MACE-MPA-0 (machine-learned potential) run on Ni5CuBi2 [Amm2, #38] finished: bulk modulus = 100 GPa
DFT-LDA run on Sr4As2O [I4/mmm] finished: bulk modulus = 57 GPa
PET-OMat-S (machine-learned potential) run on RuCoPdNi [Pmmm, #47] finished: bulk modulus = 189 GPa
MACE-MPA-0 (machine-learned potential) run on Pt2LiIn [P4/mmm, #123] finished: bulk modulus = 125 GPa
GGA-PBE run on Sr2TiPbO6 [P4/mmm, #123] finished: bulk modulus = 133 GPa
GGA-PBEsol run on PtAu [Pm-3m, #221] finished: bulk modulus = 223 GPa
r²SCAN run on CsCl-type IrGa, fixed IrAl cell (remark: doubtful: differences from other cells or methods may come from unequal k-meshes, smearings or other settings) finished: bulk modulus = 291 GPa
SevenNet-0 (machine-learned potential) run on LaZrC4 [C2/m, #12] (remark: doubtful: it relaxed to a cell whose proportions differ from the given one's by over 8%) finished: bulk modulus = 125 GPa
SevenNet-0 (machine-learned potential) run on wurtzite beryllium oxide [P63mc, #186] finished: bulk modulus = 208 GPa; vs experimental value: bulk modulus 220 GPa
PBE+D3 run on Ga3Al2N2Sb3 [Imm2, #44] finished: bulk modulus = 72 GPa
SevenNet-l3i5 (machine-learned potential) run on Cs2AgYF6 [Fm-3m, #225] finished: bulk modulus = 37 GPa
EAM (force field) run on AgPtCu [P3m1] finished: bulk modulus = 147 GPa
SevenNet-l3i5 (machine-learned potential) run on palladium diphosphide (PdP2) [C2/c, #15] finished: bulk modulus = 78 GPa
PET-OMAD-S (machine-learned potential) run on In2AuP3 [P3m1, #156] finished: bulk modulus = 74 GPa
GGA-PBE run on CaF2-type platinum dialuminide finished: bulk modulus = 130 GPa
Stillinger-Weber (force field) run on Zn7S5Se2 [R3m, #160] finished: bulk modulus = 83 GPa
PET-MAD-S 1.6 (machine-learned potential) run on Cd4ZnSe5 [Imm2] finished: bulk modulus = 50 GPa
MACE-MPA-0 (machine-learned potential) run on CoNiCu [C2] finished: bulk modulus = 177 GPa
GGA-PBE run on ScTi3N4 [Pm-3m, #221] finished: bulk modulus = 255 GPa
PBE+D3(BJ) run on SnSSe [P3m1], on the lattice of ZrSSe finished: bulk modulus = 44 GPa
GGA-PBEsol run on ordered Ta0.5Nb0.5N [P-6, #174] finished: bulk modulus = 317 GPa
PBEsol+D3(BJ)+SOC run on ordered AlAs0.5Sb0.5 [P-4m2, #115] finished: bulk modulus = 66 GPa
GGA-PBEsol run on ordered In0.75Ga0.25N [R3m, #160] finished: bulk modulus = 144 GPa
optB88-vdW run on fluorite-type cobalt disilicide finished: bulk modulus = 164 GPa; vs experimental value: CoSi2 (Fm-3m): bulk modulus 158 GPa (298 K, 660 A film on Si(100), from fitted C11 and C12, Brillouin scattering)
PET-OMAD-S (machine-learned potential) run on PbSi2N4 [Cc, #9] finished: bulk modulus = 191 GPa
MACE-MPA-0 (machine-learned potential) run on AgCu2Al [R3m, #160] finished: bulk modulus = 101 GPa
EAM (force field) run on TaMg [Pm-3m, #221] (remark: doubtful: the cell is unstable against strain in DFT) finished: bulk modulus = 166 GPa
SevenNet-l3i5 (machine-learned potential) run on lithium bismuthate (LiBiO3) [R-3c, #167] finished: bulk modulus = 96 GPa
WC run on rock-salt TaC [Fm-3m] finished: bulk modulus = 341 GPa; vs experimental value: bulk modulus 283 GPa (rock salt, single crystal, from measured single-crystal elastic constants)
GGA-PBEsol run on fcc titanium finished: bulk modulus = 116 GPa; vs experimental value: Ti (P63/mmc): bulk modulus 109.4 GPa (isothermal, piston-cylinder compression)
DFT-LDA run on In3P2As [Imm2, #44] finished: bulk modulus = 67 GPa
SevenNet-l3i5 (machine-learned potential) run on SnGePbSiO8 [Imm2, #44] finished: bulk modulus = 178 GPa